Calculated properties

compound & space group & functional & result \\
\hline
ordered Cs$_{0.25}$Rb$_{0.75}$NaSe$_{0.5}$Te$_{0.5}$ & I4mm & DFT-PBEsol & volume per atom 34.0 A^3/atom \\
HfWS$_{2}$Se$_{2}$ & R3m & DFT (LDA) & formation energy -1.09 eV atom⁻¹ \\